Simulation summary

Crystal	Space group	Case	Method	Remark	E_surf [J/m^2]
orthorhombic Th2PtSi3	Imm2, No. 44	(110) slab	r²SCAN+rVV10	-	1.7
Mg3Au	P63/mmc	(0001) surface	r2SCAN	-	0.9
CsBePSe4	I-4	(130) surface	r²SCAN+rVV10	-	0.2
orthorhombic LaNiSnH	Pnma, No. 62	(101) slab, treated as non-magnetic	r²SCAN+rVV10	-	1.2
tetragonal RbPd2S2	I4/mmm, No. 139	(213) slab	r2SCAN	-	0.1
CsPdTe	C2/m	(111) surface	r²SCAN+rVV10	-	0.3
tetragonal AcPdAlSi2	I4mm, No. 107	(100) slab	r2SCAN	-	1.0
rhombohedral ScNbN2	R-3m, No. 166	(10-14) slab	PBE	-	1.2
cubic ScHfOs2	Fm-3m, No. 225	(311) slab, different surface termination	r2SCAN	-	2.7
cubic Er2Pt	Fm-3m, No. 225	(110) slab	r2SCAN	-	1.2
trigonal MoBS3	P-3m1, No. 164	(0001) slab	r²SCAN+D4	-	0.1
tetragonal La2MgPd2	P4/mbm, No. 127	(100) slab	r2SCAN	-	1.0
tetragonal NaPdH	I4/mmm, No. 139	(110) slab	r2SCAN	-	0.4
RaPtP	P213	(201) surface	r2SCAN	-	0.7
Ruddlesden–Popper Cs2SnI2Cl2	-	(001) slab	vdW-DF-cx	-	0.1
tetragonal HfV2	I4_1/amd, No. 141	(101) slab	r2SCAN	-	2.1
hexagonal MgTiO2	P6_3/mmc, No. 194	(0001) slab	r2SCAN	-	2.2
hexagonal AcPtSi	P6_3/mmc, No. 194	(0001) slab	r2SCAN	-	1.4
L12 Cu3Au	Pm-3m	(111) surface	PBE	-	1.1
cubic Hf2ReCu	Fm-3m, No. 225	(110) slab	r²SCAN+rVV10	-	2.4
orthorhombic LiPaO3	Immm, No. 71	(010) slab	r²SCAN+rVV10	perhaps lowered by a distortion	0.7
cubic SrAc3	Pm-3m, No. 221	(100) slab	PBE	-	0.6
hexagonal CsThAu4	P6/mmm, No. 191	(0001) slab, different surface termination	r²SCAN+rVV10	-	0.6
rhombohedral HgCd2Br6	R-3m, No. 166	(0001) slab	r²SCAN+rVV10	-	0.1